DFT results

At the PET-OMat-S (machine-learned potential) level, a (110) slab of tetragonal NiTa8 [No. 139] (20.2 Å thick layer) shows a surface energy of 2.52 J/m².
At the DFT-HSE06 level, the (100) surface of SrNiGa3 [I4mm] (8.5 Å film) (remark: doubtful: it includes the strain energy of another functional's geometry) shows a surface energy of 0.96 J/m².
At the r²SCAN+D3(BJ) level, a (010) slab of orthorhombic Hf2O [No. 58] (8.5 Å thick layer) shows a work function of 4.03 eV.
At the DFT-PBEsol level, a neutral vacancy on the aluminum sublattice in trigonal Al3Co2Hf3Rh [No. 157] (27 atoms/cell) shows a density of states within about 0.4 eV of the Fermi level of 0.661 states/eV per atom.